PBE+D4 gives Ga2AlAs3 (P3m1) (-2.4% biaxial strain in the (10-10) plane) a volume of 22.0 Å³/atom.
SevenNet-l3i5 (machine-learned potential) predicts that monoclinic InSc3O6 (#8) (remark: without LO-TO splitting) has a top optical phonon of 637 cm-1.
DFT-PBEsol gives rhombohedral ZnSiO3 (#155) (under uniaxial strain of +3% in the [11-20] direction) a mean electron mass of 0.31 m_e.
DFT-PBEsol predicts that pyrochlore Sb2Mn2O7 (remark: not the ground state) has a bulk modulus of 194 GPa.
DFT (LDA) predicts that Hg2Zn5S6Te (R3m) has a volume of 21.7 Å³/atom.
DFT-PBEsol gives orthorhombic TiO2 (#62) (applied [100]–[010] shear of +1.5%) a mean distance to the nearest neighbour of 1.824 Å, a shortest distance from Ti to its first shell of neighbours of 1.770 Å and a longest distance from Ti to its first shell of neighbours of 1.981 Å.
EAM (force field) gives tetragonal PdAg3 (#139) (under uniaxial strain of -1.5% in the [001] direction) (remark: without LO-TO splitting) a top optical phonon of 189 cm-1.
DFT (r2SCAN) predicts that tetragonal ZrHfO4 (#115) (remark: doubtful) has a hole mass (harmonic mean over directions) of 1.624 m_e.
DFT-PBE gives orthorhombic Fe14CoNi (#65) ((001)-plane biaxial strain: -1.5%) a volume of 11.3 Å³/atom.
DFT-PBEsol gives CoCu2 (P-3m1) an energy of formation of 0.10 eV/atom.
DFT-PBEsol predicts that 8H-ZnS (P63mc) (at 4 GPa) has a calculated band gap of 2.31 eV. As measured, ZnS (8H, P63mc) at ambient pressure has a band gap of 3.83 eV.
PET-OMat-S (machine-learned potential) gives monoclinic AlGaSbAs (#8) a bulk modulus of 53 GPa.
DFT (r2SCAN) predicts that MgCo6P4 (P-6m2) (+1% uniaxial strain along [0001]) has a mean transverse strain of -0.308 %.
DFT-PBEsol predicts that monoclinic WNb2VO8 (#6) (under uniaxial strain of +1.5% in the [100] direction) has a lattice constant a of 4.889 Å, a lattice constant b of 2.847 Å, a lattice constant c of 9.541 Å, a density of 6.859 g/cm³, a mean distance to the nearest neighbour of 1.972 Å and a shortest distance from O to its first shell of neighbours of 1.908 Å.
DFT-PBEsol predicts that cubic Nb6BiSb (#200) ((001) in-plane biaxial strain of -1.5%, no out-of-plane cell relaxation) (remark: doubtful) has a density of states within about 0.2 eV of the Fermi level of 0.434 states/eV per atom and an energy relative to the unstrained cell of 12.05 meV/atom.
MACE-MPA-0 (machine-learned potential) predicts that rhombohedral MgZr4O8 (#166) has a volume of 14.1 Å³/atom.